Computed values

An O atom (in C2H6InO3; bonded to 2 O) of the adsorbed product of the step O-InMe2* + O3 → O-InMe(CH2-OOOH)* (earlier: InMe3 binds at O-H and loses Me as CH4) on SiO2(101) (α-cristobalite, single SiOH: 4.9 nm⁻²) (coverage 0.61 per nm²) was studied in HSE06 ΔSCF on r2SCAN+rVV10 geometries (remark: its lab check passed, but had no case like this; the product may have lower forms; less sure, as electrons probably drifted into a level that the hole pulls down), where its oxygen 1s ionisation energy referred to the adsorbate-free surface's vacuum level after calibration against a single measured line equals 540.43 eV and its ΔBE(O 1s) vs. the substrate peak equals 2.48 eV.
A surface O atom (bonded to 3 Hf, and to Hf of the adsorbate; 1.0 Å below the adsorbate-free surface's top heavy atom) beside the adsorbed product of the step O-H* + O-Hf(OMe)3* → (O)2Hf(OMe)2* + MeOH (earlier: Hf(OMe)4 monomer binds at O-H and loses OMe as MeOH) on hydroxylated monoclinic HfO2(-111), with 2.3 terminal OH and 2.3 bridging OH per nm² (coverage 0.76 per nm²) was studied in r2SCAN ΔSCF on r2SCAN+rVV10 geometries (remark: its lab check passed, but had no case like this; the product may have lower forms), where its oxygen 1s ionisation energy referred to the adsorbate-free surface's vacuum level after calibration against a single measured line equals 535.41 eV, its ΔBE(O 1s) vs. the substrate peak equals 0.21 eV, its initial-state contribution to the O 1s core-level shift relative to the substrate peak equals 0.20 eV and its O 1s final-state shift vs. the substrate line equals 0.01 eV.